Computed values

Formula  Symmetry  Theory  Remark  Energy of mixing from Lu2Si2O7 and La2Si2O7 in the P43212 structure [meV/atom]
triclinic Lu₃La₅Si₈O₂₈  P1, no. 1  AM05  doubtful: it includes the strain energy of another functional's geometry  17.89